Computed values

| formula | space group | case | functional | remark | result | observed |
|---|---|---|---|---|---|---|
| PtGe2 | Pnnm, #58 | +1.5% [010]/[100] shear strain | GGA-PBE | - | density of states within about 0.2 eV of the Fermi energy 0.370 states/eV per atom; ΔE vs. the undeformed cell 1.011 meV/atom; τ_shear 1.162 GPa | - |
| B2 CoFe | Pm-3m, #221 | - | WC | - | density of states within about 0.2 eV of the Fermi energy 0.724 states/eV per atom; average electron speed at the Fermi level 3.444 10⁵ m/s; spin polarisation near the Fermi level -59.75 %; largest on-site spin moment 2.790 μ_B | ordered moment 3.05 μB (ordered CsCl type, for Fe, approximate) |
| NiSi2 | I4/mcm, #140 | +1.6% biaxial strain parallel to (001) | r²SCAN | - | density of states within about 0.2 eV of the Fermi energy 0.274 states/eV per atom; ΔE vs. the undeformed cell 7.459 meV/atom; average of the two in-plane principal stresses (tension taken as positive) 5.950 GPa | - |
| monoclinic CoGe | - | -1.6% biaxial strain parallel to (001) | GGA-PBE | - | density of states within about 0.2 eV of the Fermi energy 0.533 states/eV per atom | - |
| ScNaInHg | P4/nmm, #129 | - | r²SCAN | - | density of states within about 0.2 eV of the Fermi energy 0.494 states/eV per atom | - |
| LuTiAl2O6 | P4/mmm, #123 | pressure: 6 GPa | DFT-LDA | - | density of states within about 0.2 eV of the Fermi energy 0.324 states/eV per atom; spin polarisation near the Fermi level 95.07 %; largest on-site spin moment 0.940 μ_B | - |
| RuRh | C2 | at 16 GPa | GGA-PBE | - | density of states within about 0.2 eV of the Fermi energy 0.894 states/eV per atom | - |
| MnPtNi6 | P4/mmm | - | DFT-LDA | - | density of states within about 0.2 eV of the Fermi energy 1.603 states/eV per atom; spin polarisation near the Fermi level -31.78 %; largest on-site spin moment 2.876 μ_B | - |
| Pt2Ir2GeSi3 | Pm | on the lattice of Pt2Ni2GeSi3 | GGA-PBEsol | - | density of states within about 0.2 eV of the Fermi energy 0.148 states/eV per atom | - |
| GaSb | I-4m2, #119 | - | GGA-PBE | - | density of states within about 0.2 eV of the Fermi energy 0.404 states/eV per atom; average electron speed at the Fermi level 11.86 10⁵ m/s; E − EZB 189.4 meV/atom; polycrystalline shear modulus in the Voigt-Reuss-Hill approximation 19.60 GPa; Young's modulus (Voigt–Reuss–Hill average) 52.02 GPa | GaSb (F-43m): shear modulus 34 GPa (polycrystal, 298 K); GaSb (cubic, F-43m): Young's modulus 76 GPa (298 K) |
| TaNbN2 | P-6m2, #187 | -2% uniaxial strain parallel to [0001] | GGA-PBE | doubtful | density of states within about 0.2 eV of the Fermi energy 0.081 states/eV per atom | - |
| CeLaZn4 | Imm2, #44 | +1.5% biaxial strain parallel to (001) | GGA-PBEsol | doubtful | density of states within about 0.2 eV of the Fermi energy 1.547 states/eV per atom; spin polarisation near the Fermi level 36.30 % | - |
| InSb | R-3m, #166 | pressure: 2 GPa | revTPSS | - | density of states within about 0.2 eV of the Fermi energy 0.546 states/eV per atom; average electron speed at the Fermi level 12.64 10⁵ m/s | - |
| NiFe2 | Fm-3m, #225 | - | revPBE | - | density of states within about 0.2 eV of the Fermi energy 1.081 states/eV per atom; average electron speed at the Fermi level 2.705 10⁵ m/s; spin polarisation near the Fermi level -72.71 %; largest on-site spin moment 2.777 μ_B | - |
| RuIr | P-3m1 | - | SCAN | - | density of states within about 0.2 eV of the Fermi energy 0.785 states/eV per atom; average electron speed at the Fermi level 5.674 10⁵ m/s | - |
| 1T-TaSe2 | - | - | MS2 | - | density of states within about 0.2 eV of the Fermi energy 0.474 states/eV per atom; average electron speed at the Fermi level 5.749 10⁵ m/s | - |
| SrFe2HfO6 | R32, #155 | - | GGA-PBE | not the ground state | density of states within about 0.2 eV of the Fermi energy 0.471 states/eV per atom; spin polarisation near the Fermi level -67.14 %; largest on-site spin moment 2.684 μ_B | - |
| SnGe7 | R3m | +3% biaxial strain in the (0001) plane | GGA-PBEsol | - | density of states within about 0.2 eV of the Fermi energy 0.068 states/eV per atom; ΔE vs. the undeformed cell 17.51 meV/atom; average of the two in-plane principal stresses (tension taken as positive) 3.799 GPa | - |
| SrFeCO2 | P4/mmm, #123 | - | GGA-PBEsol | - | density of states within about 0.2 eV of the Fermi energy 0.365 states/eV per atom; spin polarisation near the Fermi level -3.37 %; largest on-site spin moment 1.963 μ_B | - |
| HfRhGe | P-62m, #189 | +2.25% biaxial strain parallel to (0001), zero out-of-plane strain | GGA-PBEsol | - | density of states within about 0.2 eV of the Fermi energy 0.731 states/eV per atom; ΔE vs. the undeformed cell 19.60 meV/atom; average of the two in-plane principal stresses (tension taken as positive) 8.511 GPa | - |
| TaWSSe3 | P3m1 | -1.2% biaxial strain in the (11-20) plane | rev-vdW-DF2 | - | density of states within about 0.2 eV of the Fermi energy 0.431 states/eV per atom; ΔE vs. the undeformed cell 2.141 meV/atom; average of the two in-plane principal stresses (tension taken as positive) -1.397 GPa | - |
| ZrHfSiGe | Pm, #6 | - | GGA-PBEsol | - | density of states within about 0.2 eV of the Fermi energy 0.218 states/eV per atom | - |
| CuTe | P6_3/mmc, #194 | - | r2SCAN+D3(BJ) | - | density of states within about 0.2 eV of the Fermi energy 0.461 states/eV per atom; average electron speed at the Fermi level 7.711 10⁵ m/s | - |
| CuMg4As3 | P-6m2 | - | DFT-LDA | - | density of states within about 0.2 eV of the Fermi energy 0.187 states/eV per atom | - |